Simulation summary

We ran RPBE//rev-vdW-DF2 on the conversion of adsorbed CHCHCCHCH and adsorbed oxygen into adsorbed CHCHCCHC and adsorbed OH on Ir(100) (remark: a lower minimum lies just before the saddle) and found that its activation barrier from the separately adsorbed reactants is 0.74 eV.

When the reaction of adsorbed MoO2Cl2 with adsorbed B to give adsorbed MoO2Cl and adsorbed BCl on Mo(321) pre-covered with 16.2 B atoms per nm² (surface cell area 1.11 nm²) is calculated with r²SCAN+rVV10//rev-vdW-DF2 (remark: the same calculation in rev-vdW-DF2 missed its lab check on clean surfaces' barriers; it may split as it lands; the barrier may be far too high, as the path may not begin at the reactant's lowest pose; the surface itself rearranges; the layer rearranges into a higher form than its reference, and a lower one may exist; the search may have missed a lower arrangement of the layer), the activation barrier from the separately adsorbed reactants is 1.45 eV.

When the reaction Ni(tmeda)(CH3)Cl* + H* → Ni(tmeda)Cl* + CH4* on Ni(111) (tmeda: tetramethylethylenediamine) is calculated with optB88-vdW//rev-vdW-DF2 (remark: the same calculation in rev-vdW-DF2 missed its lab check; only an estimate, as no saddle converged; further bonds break past the saddle), the activation barrier from the separately adsorbed reactants is 0.73 eV.

When the reaction Si3H8* + Cl* → SiH3SiH2SiH2* + HCl* on Si-terminated CoSi2(111) precovered with 9.0 Cl per nm² (1.12 nm² cell) is calculated with optB88-vdW//rev-vdW-DF2 (remark: the same calculation in rev-vdW-DF2 missed its lab check on clean surfaces' barriers; the surface itself rearranges; the layer rearranges into a higher form than its reference, and a lower one may exist; the barrier may be too high, as the path starts above the reactants' lowest state; may include a further rebuilding of the surface; a lower path may have been missed; only an estimate, as no saddle converged), the activation barrier from the separately adsorbed reactants is 3.87 eV and the reverse activation barrier from the separately adsorbed products is 2.95 eV.

When the reaction HfBr4* + H* → HfBr3* + HBr* on Si-terminated HfSi(210) (axes b < c < a) is calculated with rev-vdW-DF2 (remark: this method missed its lab check; the saddle is only one stage's, and another may be higher; DFT didn't follow the whole path), the activation barrier from the separately adsorbed reactants is 1.96 eV.

When the reaction CH3C(O)CHCHCHCH* + O* → CH2C(O)CHCHCHCH* + OH* on Pt(111) is calculated with r²SCAN+rVV10//rev-vdW-DF2 (remark: the same calculation in rev-vdW-DF2 missed its lab check; the barrier may be too low, as DFT didn't follow the whole path), the activation barrier from the separately adsorbed reactants is 1.10 eV.

When the reaction IrF6* + H* → IrF5* + HF* on Si-terminated IrSi(011) (axes b < a < c) precovered with 10.2 H per nm² (surface cell area 1.57 nm²) is calculated with rev-vdW-DF2 (remark: this method missed its lab check on clean surfaces' barriers; the barrier may be too low, as DFT didn't follow the whole path; DFT didn't follow the whole path; further bonds break past the saddle), the activation barrier from the separately adsorbed reactants is 1.58 eV.

When the reaction CuCl* + H* → Cu* + HCl* on Al/Cu-terminated η2-CuAl(001) (axes b < c < a) is calculated with optB88-vdW//rev-vdW-DF2 (remark: the same calculation in rev-vdW-DF2 missed its lab check; only an estimate, as no saddle converged), the activation barrier from the separately adsorbed reactants is 2.01 eV.

When the reaction Al(CH3)2* + CoCl2* → Al(CH3)2Cl* + CoCl* on Co(0001) is calculated with optB88-vdW//rev-vdW-DF2 (remark: the same calculation in rev-vdW-DF2 missed its lab check; the path may rise further; only an estimate, as no saddle converged; a reactant or product has no intact minimum; further bonds break past the saddle), the activation barrier from the separately adsorbed reactants is 0.24 eV.

When the reaction Sc(acac)3* + H* → Sc(acac)2* + Hacac* on Al/Sc-terminated Al3Sc(111) precovered with 6.9 H per nm² (2.03 nm² cell, Hacac: acetylacetone (enol), acac: acetylacetonate) is calculated with r²SCAN+rVV10//rev-vdW-DF2 (remark: the same calculation in rev-vdW-DF2 missed its lab check on clean surfaces' barriers; the saddle has no imaginary mode on a rigid slab; the layer rearranges into a higher form than its reference, and a lower one may exist; the search may have missed a lower arrangement of the layer; the barrier may be too low, as DFT didn't follow the whole path; DFT didn't follow the whole path), the activation barrier from the separately adsorbed reactants is 2.32 eV.

We ran RPBE//rev-vdW-DF2 on the conversion of adsorbed CHCHCCH(O)CH2CH2CCH and adsorbed oxygen into adsorbed CHCHCCH(O)CH2CH2CC and adsorbed OH on Rh(100) and found that its activation barrier from the separately adsorbed reactants is 1.14 eV.

We ran RPBE//rev-vdW-DF2 on the reaction of adsorbed H2O with adsorbed iodine to form adsorbed HI and adsorbed OH on Mo/Si-terminated tetragonal MoSi2(110) and found that its activation barrier from the separately adsorbed reactants is 1.05 eV.